Computed values

Q: What does r2SCAN+rVV10 give for the reaction Zr(py)* + 4 F* → Zr vacancy + ZrF4(py)(g) (py = pyridine) at a top Zr atom (originally bonded to 6 F; already out on the surface, 6.4 Å from its lattice site) on fluorinated monoclinic ZrO2(-111) surface at a F coverage of 18.0 nm⁻² (after surface restructuring, in a cell of 1.33 nm²) (remark: not checked against measurements; includes a rearrangement of the surface; the surface has many rebuilt forms, and lower ones may exist; the surface is metastable, as it has a lower form)?
A: The energy to desorb the etch product is 3.14 eV.